First-principles data

Formula	Symmetry	Case	Method	Remark	Result	lab value
Hf<sub>2</sub>ZrCN<sub>2</sub>	I4/mmm, no. 139	(001) surface plane, 6.9 Å film	PBE+rVV10L	-	electronic density of states near the Fermi level (within about 0.2 eV) 0.257 states/eV per atom	-
Mg2CdZnO4	P3m1	-	PBE	doubtful	mean electronic dielectric constant ε<sub>∞</sub> 4.129; mean long-wavelength refractive index 2.032	-
W2SSe3	P-3m1	neutral W vacancy (next to 6 Se), 36-atom cell	PBE+D3(BJ)	-	average nearest-neighbor outward relaxation at the defect site -0.073 Å; maximum host-atom displacement 0.083 Å	-
MgMn6Sn3Ge3	P-6m2	-	WC	-	magnetic moment per atom 1.1 μB/atom	-
HfTiS<sub>2</sub>Se<sub>2</sub>	P2/m, no. 10	-	PBEsol	doubtful: it includes the strain energy of another functional's geometry	E<sub>form</sub> -1.3 eV per atom	-
ordered Cd<sub>0.4</sub>Zn<sub>0.6</sub>S	Cm, no. 8	-	HSE06@PBE	-	calculated largest energy gap near the Fermi level 2.255 eV; calculated gap between the highest occupied and lowest unoccupied levels 2.255 eV	-
Ti<sub>3</sub>IrSi<sub>4</sub>	Pm, no. 6	substitutional Al on the Si site (site 1 of 4), 1 in 16	PBEsol	-	cell parameter a 4.919 Å; b lattice parameter 3.782 Å; c lattice constant 6.114 Å; ⟨d<sub>NN</sub>⟩ (dopant site, 9-fold coordination) 2.585 Å; volume change per atom 0.596 %	-
ordered Sc<sub>0.5</sub>In<sub>0.5</sub>N	P4/mmm, no. 123	neutral Sc vacancy, 32-atom cell	PBEsol	-	average nearest-neighbor outward relaxation at the defect site 0.147 Å; maximum host-atom displacement 0.157 Å	-
Ag<sub>5</sub>Pb<sub>2</sub>O<sub>6</sub>	P-31m, no. 162	-	PBE	-	cell parameter a 6.056 Å; c lattice constant 6.502 Å	a = 5.932, c = 6.41 Å
ScGaZnO<sub>4</sub>	R3m, no. 160	(11-20) surface plane, 4.9 Å film	PBEsol	-	surface energy per unit area 1.3 J/m²	-
MgZnSe2	P3m1	neutral Se vacancy (next to 1 Mg and 3 Zn), 36-atom cell	PBE	-	average nearest-neighbor outward relaxation at the defect site -0.060 Å; maximum host-atom displacement 0.891 Å	-
InGaSe2	-	Hg substituting for In in a sheet, 1 in 8	r2SCAN+rVV10	doubtful: it includes the strain energy of another functional's geometry	substitution energy 1.5 eV	-